Simulation summary

In2AlAsSb2 (11-20) surface (space group #156), 4.5 Å slab
functional: PBE
surface energy per unit area: 0.35 J m-2

PtPdGeSi (space group #26), neutral interstitial Pt, 32-atom supercell, elemental reference states
functional: optB88-vdW
remark: doubtful: it includes the strain energy of another functional's geometry
defect formation energy: 2.14 eV

Pb4SnSe4Te (space group R3m), (11-20) surface, 4.3 Å film
functional: PET-OMat-S (machine-learned potential)
surface energy per unit area: 0.17 J m-2

ordered Hf0.5Ti0.5O2 (100) surface (space group #31), 7.8 Å slab
functional: TPSS
E_vac − E_CBM: 3.34 eV